Computed values

WRhNi2 in P4/mmm (on the lattice of TaRhNi2) was studied in r²SCAN, where its bulk elastic modulus equals 245 GPa.

Hf3Rh2PdAl3 in P-62m, #189 was studied in PET-OMat-S (machine-learned potential), where its bulk elastic modulus equals 141 GPa.

RuNiAl2 in P4/mmm was studied in HSE, where its bulk elastic modulus equals 192 GPa.

Within r²SCAN, MgCdCu3Sn in P63mc (on the lattice of MgCdCu3Ga) is found to have a bulk elastic modulus of 156 GPa.

Within r²SCAN, GdLa3O in P4/mmm, #123 is found to have a bulk elastic modulus of 48 GPa.

Within SevenNet-l3i5 (machine-learned potential), BeCd4Se3Te2 in Imm2, #44 is found to have a bulk elastic modulus of 43 GPa.

Within PET-OMat-S (machine-learned potential), Pt6Pd5Si in Cmmm, #65 is found to have a bulk elastic modulus of 207 GPa.

CI2OS in P21/c, #14 was studied in HSE06+D3(BJ), where its bulk elastic modulus equals 9 GPa.